{"compound": "Ge3Si", "space_group": "R-3, #148", "method": "HSE06", "density of states within about 0.4 eV of the Fermi level [states/eV per atom]": 0.131}
{"compound": "Fe2Ga2S5", "space_group": "P63/mmc", "method": "rVV10", "remark": "not the ground state", "density of states within about 0.4 eV of the Fermi level [states/eV per atom]": 0.751, "spin polarisation near the Fermi level [%]": -47.75, "largest spin moment on one atom [μB]": 2.983}
{"compound": "NiAs-type IrSn", "space_group": "P63/mmc", "system": "Mn substituting for Ir, 16.7% Mn", "method": "r2SCAN", "density of states within about 0.4 eV of the Fermi level [states/eV per atom]": 0.461, "spin polarisation near the Fermi level [%]": -16.30, "net spin moment of the cell [μB]": 3.941, "largest spin moment on one atom [μB]": 3.990}
{"compound": "Mg2Au9 intermetallic", "space_group": "P-1, #2", "system": "neutral vacancy on the gold sublattice (V_{Au}) (site 2 of 5), 33-atom cell", "method": "BLYP", "density of states within about 0.4 eV of the Fermi level [states/eV per atom]": 0.270}
{"compound": "Ti5Ga2Sn intermetallic", "space_group": "Fmmm, #69", "method": "HSE06", "density of states within about 0.4 eV of the Fermi level [states/eV per atom]": 0.842}
{"compound": "WVS3Te", "space_group": "P3m1", "system": "As substituting for S (site 5 of 6), 1 in 18", "method": "r2SCAN", "density of states within about 0.4 eV of the Fermi level [states/eV per atom]": 0.241, "spin polarisation near the Fermi level [%]": -33.36, "net spin moment of the cell [μB]": 4.17, "largest spin moment on one atom [μB]": 0.918}
{"compound": "Sr4Nb3O10", "space_group": "I4/mmm", "system": "Ba substituting for Sr (9-fold site), 1 in 8", "method": "PBEsol", "density of states within about 0.4 eV of the Fermi level [states/eV per atom]": 0.254}
{"compound": "LaScZn4 intermetallic", "space_group": "F-43m, #216", "system": "neutral scandium antisite on the lanthanum site (Sc_{La}), 24-atom cell", "method": "rev-vdW-DF2", "density of states within about 0.4 eV of the Fermi level [states/eV per atom]": 0.800}
{"compound": "YSc3Cu4 intermetallic", "space_group": "P4/mmm, #123", "system": "substitutional zirconium on the scandium site (Zr_{Sc}) (site 3 of 3), 1 in 12", "method": "r2SCAN+SOC", "remark": "doubtful: the average over energy may be far from the value at the Fermi level itself, and can even change the other way", "density of states within about 0.4 eV of the Fermi level [states/eV per atom]": 0.706}
{"compound": "Sn3Ge7Si2", "space_group": "P3m1, #156", "system": "substitutional bismuth on the tin site (Bi_{Sn}) (next to 1 Ge and 3 Sn), 1 in 9", "method": "LDA", "density of states within about 0.4 eV of the Fermi level [states/eV per atom]": 0.222}
{"compound": "CrPtPd6", "space_group": "P4/mmm", "method": "rev-vdW-DF2", "density of states within about 0.4 eV of the Fermi level [states/eV per atom]": 1.414, "spin polarisation near the Fermi level [%]": 29.70, "largest spin moment on one atom [μB]": 2.807}
{"compound": "Sc2TeSe", "space_group": "P63/mmc, #194", "system": "(11-20) surface, 7.8 Å film", "method": "HSE06", "density of states within about 0.4 eV of the Fermi level [states/eV per atom]": 0.536}